Computed values

r2SCAN molecular dynamics gives one impact of a neutral 25 eV Ar atom on F/Si(100)-(2×1) (two F per dimer, one on each atom) (incident along the normal, on a line that passes 1.31 Å from Si 2.5 Å below the top and 0.63 Å from Si 3.9 Å below the top, slab at 0 K) (remark: not checked against measurements; one trajectory, not a mean) a relaxed depth of the Ar that stays (below the host's highest atom, negative above it) of 3.4 Å, a distance from the Ar that stays to the nearest Si atom (after relaxing) of 2.86 Å, a number of the slab's bonds left broken (between the atoms that remain, after relaxing) of 3 and a number of new bonds in the slab (between the atoms that remain, after relaxing) of 2.